Computed values

With r²SCAN, we obtain for the (321) surface of Fe6CoPt (Pm-3) a surface energy of 2.3 J/m2.
With r²SCAN, we obtain for hexagonal Zr₅CSb₃ (No. 193) a formation energy of -0.9 eV/atom.
Calculations on tetragonal AgNaO₂ (No. 141) with the learned potential PET-MAD, at its own relaxed structure and not DFT's yield a volume in a learned potential, at its own relaxed structure of 12.42 Å³ per atom, a formation energy in a learned potential, at its own relaxed structures of -0.794 eV per atom and an energy above rivals in a learned potential, at its own relaxed structures of 40 meV per atom.
Calculations on IrV2O5 (Pmn21) with r²SCAN+U yield a density of 7.47 g/cm³, an energy above competing phases of 78 meV/atom and a states at Fermi level of 0.18 per eV per atom.
Calculations on rhombohedral VTi₃Mg₄N₈ (No. 166) with GGA-PBEsol (remark: the magnetic order is undecided) yield a largest atomic moment of 0.25 μB, a magnetisation of 0.00 T, a size of the spin polarisation at Fermi level of 0.00 % and a lead of parallel spins over the best other order of -1 meV per magnetic atom.
With r²SCAN, we obtain for a (202̄1) slab of hexagonal OsTcB₄ (No. 187) a surface energy of 3.1 J/m2.
With r²SCAN, we obtain for a (110) slab of tetragonal Mg₂SiO₄ (No. 122) an ionization energy of 7.7 eV.
With r²SCAN, we obtain for ZnBe3P2N6 (P1) a calculated band gap of 5.2 eV.
With r²SCAN, we obtain for monoclinic Ba₅GeN₂ (No. 11) a volume of 36 Å³/atom.
Calculations on Fe2RuPdP4 (P-1) with r²SCAN+rVV10 yield a density of 7.33 g/cm³, an energy above competing phases of 80 meV/atom, a cohesive energy of 4.87 eV/atom and a states at Fermi level of 0.06 per eV per atom.
With HSE, we obtain for monoclinic TaTiCuO₅ (No. 12) a calculated least direct gap of 2.60 eV.
With r²SCAN, we obtain for hexagonal Mn₂SrGe (No. 194) a calculated band gap of 0.0 eV.
Calculations on tetragonal FeMg₂LiTe₄ (No. 121) with r²SCAN yield a calculated least direct gap of 1.16 eV.
Calculations on monoclinic HgAgCl₄ (No. 14) with HSE yield a calculated least direct gap of 1.52 eV.
Calculations on orthorhombic PtY₂Se₄ (No. 55) with r²SCAN+rVV10 yield a density of 6.95 g/cm³, an energy above competing phases of 43 meV/atom and a cohesive energy of 5.29 eV/atom.
With r²SCAN, we obtain for SrSn2Sb2As4 (P-3m1) an energy above competing phases of 22 meV/atom and a states at Fermi level of 0.04 per eV per atom.